Simulation summary

Task: estimate the PBEsol result for Nb2Sn3Pb (Fdd2).
Answer: cell volume per atom 22.3 Å³/atom

Task: estimate the PBEsol result for the C(i)⁰ defect in TiHf5C5N (P2/m) (relative to the pure elements, supercell of 24 atoms).
Answer: defect formation enthalpy ΔH_f 3.89 eV

Q: What does PBEsol give for LaY5Bi6 (C2/m)?
A: The near-Fermi-level density of states (DOS, window half-width ≈ 0.4 eV) is 0.173 states/eV per atom.

Task: estimate the HSE06 result for the S(O) defect in Li3SrNb4O12 (Im-3) (1 of 24 replaced).
Answer: near-Fermi-level density of states (DOS, window half-width ≈ 0.4 eV) 0.133 states/eV per atom

Q: What does r²SCAN give for Ti6W3CoNi2 (Cmmm)?
A: The ν_VRH is 0.352, the longitudinal acoustic velocity (polycrystalline average) is 5.254 km s⁻¹, the shear sound speed (polycrystalline) is 2.507 km s⁻¹ and the θ_D from the mean sound velocity is 343.5 K.

Q: What does r²SCAN give for the Cr(Y)⁰ defect in Y2CrMnO6 (P2_1/c) (40-atom supercell) (remark: not the ground state)?
A: The average nearest-neighbor outward relaxation at the defect site is -0.085 angstrom and the displacement d_max of the most displaced host atom is 0.367 angstrom.

Task: estimate the PBEsol result for Se substituting for Br in Fr4ClBr3 (Pm-3m) (1 in 12).
Answer: net spin magnetisation per cell 1 μ_B and highest spin magnetic moment among all atomic sites 0.809 μ_B

Q: What does LDA give for Al substituting for Mg (6-fold site) in Mg3Nb6O11 (P-3m1) (1 in 6)?
A: The calculated HOMO-LUMO gap is 0.000 eV.

Task: estimate the BEEF-vdW result for the (001) facet of Cr3Co (Cmcm) (t_film = 8.0 Å) (remark: doubtful: it includes the strain energy of another functional's geometry).
Answer: surface energy 2.96 J/m^2

Task: estimate the PBEsol result for Ni5PdGe3 (Amm2).
Answer: cell volume per atom 12.1 Å³/atom

Q: What does r²SCAN+D3(BJ)-ATM give for TaTi2O6 (P42/mnm)?
A: The cell volume per atom is 10.9 Å³/atom.

Q: What does PBEsol give for ZrTa7C4 (P3m1)?
A: The near-Fermi-level density of states (DOS, window half-width ≈ 0.4 eV) is 0.452 states/eV per atom, the maximum zone-centre vibrational frequency of the computational cell is 678.4 cm^-1 and the excess enthalpy over a mechanical mixture of P-3m1 Ta2C and P-3m1 Zr2C is 18.68 meV per atom.

Task: estimate the r²SCAN result for a neutral Ga vacancy (next to 4 N) in InGa2N2As (Imm2) (30-atom cell, from the pure elements).
Answer: defect formation enthalpy ΔH_f 2.14 eV

Q: What does r²SCAN give for the Rh(Pd)⁰ defect in Sc4Rh2PdZn (R-3m) (relative to the pure elements, supercell of 32 atoms)?
A: The defect formation enthalpy ΔH_f is -0.35 eV.

Q: What does PBEsol give for the (100) surface of TiSiSb (P4/nmm) (5.4 Å film)?
A: The near-Fermi-level density of states (DOS, window half-width ≈ 0.2 eV) is 0.842 states/eV per atom.

Q: What does MS-PBEl give for the Br(Se) defect (site 1 of 2) in LaIr4Se8 (R-3m) (1 of 16 replaced) (remark: doubtful: it includes the strain energy of another functional's geometry)?
A: The substitution energy is -0.13 eV.

Q: What does PBEsol give for the Cd(Pd) defect in La2PdAgSb4 (P-4m2) (1 of 4 replaced)?
A: The substitution energy is 0.36 eV.

Task: estimate the r²SCAN result for the (001) facet of IrCo2 (C2/m) (t_film = 5.8 Å) (remark: doubtful: it includes the strain energy of another functional's geometry).
Answer: surface energy 2.33 J/m^2

Task: estimate the PBEsol result for the (010) facet of RbC (Pnma) (t_film = 9.4 Å).
Answer: calculated band gap 2.31 eV

Q: What does r²SCAN give for the v(Ge)⁰ defect in KGeH3 (Pmn2_1) (relative to the pure elements, supercell of 40 atoms) (remark: doubtful: it includes the strain energy of another functional's geometry)?
A: The defect formation enthalpy ΔH_f is 1.08 eV.

Q: What does r²SCAN give for a neutral O interstitial in ScGa4Al3N8 (Cm) (32-atom cell, from the pure elements)?
A: The defect formation enthalpy ΔH_f is 0.34 eV.

Q: What does LDA give for Sn substituting for Ge in Cu2GeS3 (Imm2) (1 in 5)?
A: The near-Fermi-level density of states (DOS, window half-width ≈ 0.4 eV) is 0.119 states/eV per atom.

Q: What does r²SCAN give for the (11-20) facet of CaBi2O6 (P-31m) (t_film = 8.3 Å)?
A: The surface energy is 1.15 J/m^2.

Task: estimate the sX-LDA result for a 2D form of Al2Si2P3Br3 (P31m) (1L) (remark: doubtful).
Answer: ionization energy 6.57 eV